DFT results

[PBEsol ΔSCF on HSE06 geometries] Al2O3/4H-SiC(0001), Al atom (bonded to 2 O at 1.77 to 1.94 Å, 1 C at 1.98 Å and 1 Al at 2.62 Å; 1.5 Å from the defect's centre; 1.2 Å into the amorphous Al2O3 from the interface at the C face (000-1) of 4H-SiC) at an O vacancy (charge 0; 1.8 Å into the amorphous Al2O3 from the interface at the C face (000-1) of 4H-SiC) in a stack (remark: atoms' shifts narrowly missed their lab check; one small model of the interface; the frozen core made Al's shifts 12% off in test molecules): ΔBE(Al 2p) vs. the interior mean of defect-free amorphous Al2O3 = -1.24 eV, Al 2p binding energy shift due to initial-state effects, relative to the line averaged over the interior of the amorphous Al2O3 before the defect is introduced = -0.35 eV, screening contribution to the Al 2p binding-energy shift with respect to the average inside the a-Al2O3 without the defect = -0.89 eV